Computed values

- Li₂MoTe₄ (I4̄2m), at 4 GPa: PBEsol+DMFT max. long-lived d moment (PM state) 0.000 μ_B, largest instantaneous d-electron local moment 1.782 μ_B, quasiparticle mass enhancement factor m*/mb 1.041